Simulation summary

| Formula | System | Theory | Remark | Initial-state ΔBE(Zn 1s) vs. the Zn mean in the defect-free film [eV] | Zn 1s binding energy shift without final-state effects, relative to the same atom in the absence of the defect [eV] |
|---|---|---|---|---|---|
| non-crystalline InGaZnO4 | Zn atom (bonded to 5 O; to 4 O without the defect; 3.90 Å from the defect) at interstitial H (charge -1; as a hydroxyl; nearest metals Zn at 2.4 Å, Zn at 2.6 Å, In at 2.8 Å, In at 2.8 Å and In at 2.9 Å) | r2SCAN meta-GGA | not checked against measurements; a learned potential made the glass; it may ionize in a larger cell; metals trap two of the electrons, and in HSE06 such forms are almost never as stable as charge +1; without the cell's charged background, about 0.2 eV higher per unit of positive charge; with the core hole its sign may differ | -0.21 | 0.07 |